formula; symmetry; theory; result
Ba-Bi compound BaBi3; #63; r2SCAN+rVV10; "interband ε2 (0.5 eV) 112; interband ε2 (0.75 eV) 39; interband ε2 (1 eV) 17; interband ε2 (1.25 eV) 13; interband ε2 (1.5 eV) 12; interband ε2 (2 eV) 7.9"
bismuth rhodium oxide BiRh2O5; #62; HSE06 hybrid DFT; theoretical band gap 0.00 eV
barium selenide Ba2Se3; #109; HSE06 hybrid DFT; "theoretical least direct gap 1.55 eV; theoretical band gap with spin-orbit coupling 1.54 eV"
Cr-Ni-Rh compound CrNi5Rh2; #55; r2SCAN meta-GGA; "nearest neighbours (Ni–Ni) 2.52 Å; nearest neighbours (Cr–Rh) 2.53 Å"
Ca2Ni2Ge; C2/c; r2SCAN meta-GGA; states at the Fermi level 0.57 per eV per atom
silver copper palladium chloride Ag2CuPdCl6; #1; r2SCAN+U+rVV10; "electrons per atom (filled shells, Ag 4d) 9.9; band centre from the valence band top (filled shells, Ag 4d) -2.05 eV; electrons per atom (filled shells, Cu 3d) 9.4; band centre from the valence band top (filled shells, Cu 3d) -3.95 eV; electrons per atom (filled shells, Pd 4d) 8.8; band centre from the valence band top (filled shells, Pd 4d) -2.15 eV"
barium scandium neptunium oxide Ba3Sc2NpO9; #164; r2SCAN+U; "energy above hull 0.0 meV/atom; density 6.59 g/cm³"
Tl4OSe; #11; r2SCAN+rVV10; "mean Bader charge (Tl) 0.51 e; mean Bader charge (O) -1.17 e; mean Bader charge (Se) -0.89 e"
strontium manganese cobalt arsenide SrMnCoAs2; #119; r2SCAN meta-GGA; "elastic constant (C11) 111 GPa; elastic constant (C12) 24.2 GPa; elastic constant (C13) 37.2 GPa; elastic constant (C33) 78.2 GPa; elastic constant (C44) 19.6 GPa; elastic constant (C66) 34.9 GPa"
Ag-In-Bi compound AgInBi; #71; r2SCAN+rVV10; "field gradient Vzz (Bi) 17.7 ×10²¹ V/m²; field gradient's asymmetry (Bi) 0.14; quadrupole coupling size (Bi) 180 MHz; highest NQR line (Bi) 30.0 MHz"
Sc-Mg-Pd compound Sc6MgPd5; #71; r2SCAN meta-GGA; "interband ε2 (0.5 eV) 93; interband ε2 (0.75 eV) 36; interband ε2 (1 eV) 20; interband ε2 (1.25 eV) 11; interband ε2 (1.5 eV) 9.1; interband ε2 (2 eV) 7.1"
Sr-Zn-In compound Sr3Zn9In2; #71; r2SCAN meta-GGA; theoretical band gap 0.00 eV
C6PF15; #148; r2SCAN+rVV10; formation energy -1.57 eV per atom
dolomite-type MgCd(CO3)2; R-3; r2SCAN meta-GGA; bulk modulus 112 GPa
Ca-La-Rh compound Ca3La2Rh2; #12; r2SCAN meta-GGA; "electrons per atom (filled shells, La 5d) 2.4; band centre from the Fermi level (filled shells, La 5d) -1.89 eV; electrons per atom (filled shells, La 4f) 0.2; band centre from the Fermi level (filled shells, La 4f) -2.22 eV; electrons per atom (filled shells, Rh 4d) 8.6; band centre from the Fermi level (filled shells, Rh 4d) -2.46 eV"
trigonal tripotassium sodium diselenate; -; r2SCAN meta-GGA; "electrons per atom (filled shells, K 3p) 6.0; band centre from the valence band top (filled shells, K 3p) -10.86 eV; electrons per atom (filled shells, Se 4p) 1.4; band centre from the valence band top (filled shells, Se 4p) -4.81 eV; electrons per atom (filled shells, O 2p) 5.0; band centre from the valence band top (filled shells, O 2p) -1.70 eV"